{"formula": "gaseous ScHCl2⁻", "case": "doublet, anion of: dichlorohydridoscandium", "xc": "ωB97X-D3(BJ)", "Sc–H separation [Å]": 1.917, "distance between the central Sc atom and a coordinating Cl atom [Å]": 2.411, "Cl–Sc–Cl interatomic angle [°]": 123, "chlorine–scandium–hydrogen angle [°]": 119}
{"formula": "bare, unpassivated (100) TiC", "xc": "RPBE on r2SCAN+rVV10 geometries", "vacuum work function [eV]": 4.20}